Q: What does r²SCAN give for Al5CoY (P4/mmm, No. 123) (+2% uniaxial strain along [100])?
A: The DOS within ~0.2 eV of EF is 0.260 states/eV per atom, the strain energy Es is 4.056 meV per atom and the uniaxial stress (+ tensile, − compressive) is 3.866 GPa.

Q: What does r²SCAN give for SnTi2Sr3O9 (P-3m1, No. 164) (-3.6% uniaxial strain along [11-20], other dimensions held) (remark: without LO-TO splitting)?
A: The highest phonon wavenumber at q = 0 (without LO–TO splitting) is 888 1/cm.